Computed values

Q: What does DFT (r2SCAN) give for intermetallic Li$_{8}$Na$_{4}$HgPb$_{3}$ (Pm-3m, No. 221)?
A: The DOS near E$_{F}$ (about ±0.4 eV) is 0.337 states/eV per atom.

Task: estimate the DFT (PBEsol) result for a neutral carbon monovacancy (next to 2 Hf and 4 Ti) in Hf$_{2}$TiC$_{3}$ (hafnium titanium carbide) (I4/mmm, No. 139) (30-atom cell).
Answer: DOS near E$_{F}$ (about ±0.4 eV) 0.212 states/eV per atom

Task: estimate the DFT (PBEsol) result for a neutral silicon antisite on the palladium site in MnP-type PdSi (32-atom cell).
Answer: DOS near E$_{F}$ (about ±0.4 eV) 0.317 states/eV per atom

Q: What does DFT (r2SCAN) give for zirconium-site tin in Zr$_{2}$TaC$_{2}$N (I4/mmm, No. 139) (1 in 10)?
A: The DOS near E$_{F}$ (about ±0.4 eV) is 0.267 states/eV per atom.